Calculated properties

When triclinic manganese(III) metaphosphate (MnP3O9) (space group P-1) is calculated with HSE06, the calculated smallest direct gap is 3.37 eV.
When triclinic C28H16N4O2S2 (space group P-1) is calculated with HSE06, the calculated smallest direct gap is 0.78 eV and the bandgap calculated with spin–orbit coupling (SOC) is 0.75 eV.
We ran r2SCAN+rVV10 on C12H10O2 (space group P-1) and found that its calculated smallest direct gap is 3.27 eV.
When triclinic Li6Co2O7 (space group P-1) is calculated with HSE06, the calculated smallest direct gap is 2.47 eV.